DFT results

compound; symmetry; theory; remark; energy of mixing from ScCuGa and ScAuGa in the Pnma structure [meV/atom]
Sc2CuAuGa2; Pmc21; TM; doubtful: it includes the strain energy of another functional's geometry; 3.62